DFT results

With r2SCAN, we obtain for LuAsTe (Pnma) an elastic shear modulus of 48 GPa and a tensile modulus of 117 GPa.
With r2SCAN, we obtain for B32 GaLi an elastic shear modulus of 44 GPa and a tensile modulus of 103 GPa.
Calculations on orthorhombic O6Re2W (#60) with r2SCAN yield an elastic shear modulus of 162 GPa and a tensile modulus of 408 GPa.
With r2SCAN+rVV10, we obtain for monoclinic ClHg2O (#15) an elastic shear modulus of 18 GPa and a tensile modulus of 50 GPa.
Calculations on K2Ag4Se3 (C2/m) with r2SCAN+rVV10 yield an elastic shear modulus of 14 GPa and a tensile modulus of 37 GPa.
Calculations on ScTa2B2O (Cmmm) with PBE yield an elastic shear modulus of 125.9 GPa and a tensile modulus of 320 GPa.
Calculations on hexagonal Ce2Co3Si (#194) with PBE yield an elastic shear modulus of 46.6 GPa and a tensile modulus of 126 GPa.
With r2SCAN, we obtain for rhombohedral Cu3S3Y (#148) an elastic shear modulus of 38 GPa and a tensile modulus of 100 GPa.
With PBE, we obtain for tetragonal AlNi3Zn2 (#123) an elastic shear modulus of 54 GPa and a tensile modulus of 145 GPa.
Calculations on tetragonal BCo2 (#140) with r2SCAN yield an elastic shear modulus of 132.9 GPa and a tensile modulus of 344 GPa.
Calculations on Sc2GeF8 (Imm2) with r2SCAN+rVV10 yield an elastic shear modulus of 26 GPa and a tensile modulus of 66 GPa.
With PBE, we obtain for cubic Nb4Ru3Tc (#229) an elastic shear modulus of 39 GPa and a tensile modulus of 111 GPa.